DFT results

Calculations on HSe [P$\bar{1}$] with PBEsol yield a D$_{calc}$ of 3.773 g/cc, a mean nearest-neighbour (NN) spacing of 1.494 Å, a unit-cell parameter a of 3.930 Å, a b-axis lattice constant of 3.975 Å, a unit cell dimension c of 5.071 Å and a mean H-site bond distance (CN = 5) of 2.593 Å.

Calculations on MgRuSi2O6 [C2/m] with PBEsol yield a D$_{calc}$ of 4.405 g/cc, a mean nearest-neighbour (NN) spacing of 1.755 Å, a unit-cell parameter a of 9.904 Å, a b-axis lattice constant of 4.902 Å, a unit cell dimension c of 4.617 Å and an angle β between the conventional lattice vectors a and c of 111.0 °.

With r2SCAN, we obtain for Sr$_{2}$Ca$_{2}$AsS$_{2}$Cl [Imm2] a D$_{calc}$ of 3.337 g/cc, a mean nearest-neighbour (NN) spacing of 2.911 Å, a unit-cell parameter a of 5.921 Å, a b-axis lattice constant of 6.015 Å, a unit cell dimension c of 12.01 Å and a mean Sr-site bond distance (CN = 6) of 3.017 Å.

Calculations on Sc$_{6}$SiGeC$_{2}$ [Fm$\bar{3}$m] (biaxial ε$_{∥}$ = -1.6%, (001) plane) with r2SCAN yield a D$_{calc}$ of 3.885 g/cc, a mean nearest-neighbour (NN) spacing of 2.367 Å, a shortest bond length from Si to its first coordination sphere of 3.079 Å, a distance from Si to its farthest first-shell neighbor of 3.112 Å and a lattice strain perpendicular to the (001) planes of 0.467 %.